Calculated properties

formula & symmetry & case & functional & result & expt. \\
\hline
rhombohedral Ta4W & R-3m, rhombohedral & -3% [11-20] uniaxial strain & EAM (force field) & lowest ω_opt(Γ) (< 0 if imaginary) 111.4 cm^-1 & - \\
BeO & P42/mnm & +2.4% biaxial strain in the (100) plane & DFT (PBEsol) & lowest ω_opt(Γ) (< 0 if imaginary) 190.5 cm^-1; mean κ_lat (T = 300 K) 167.2 W/m·K; phonon thermal conductivity perpendicular to the c-axis at 300 K 133.4 W/m·K; lattice thermal conductivity κL along c at 300 K 234.8 W/m·K; orientation-averaged phonon thermal conductivity at 300 K for isotopically pure material 168.6 W/m·K & unstrained BeO (P63mc): thermal conductivity = 250 W/(m K) (substrate), thermal conductivity = 2.1 W/(cm K) (density 2.8 g/cm3); unstrained BeO (bromellite, P63mc): thermal conductivity = 370 W/(m K) (in the basal plane) \\
cubic Hf4C & Pm-3m, cubic & - & MACE-MPA-0 (machine-learned potential) & lowest ω_opt(Γ) (< 0 if imaginary) 69.06 cm^-1 & - \\
orthorhombic Cu2CdSiSe4 & Pmn21, orthorhombic & +1% [100] uniaxial strain & DFT (r2SCAN) & lowest ω_opt(Γ) (< 0 if imaginary) 40.61 cm^-1 & - \\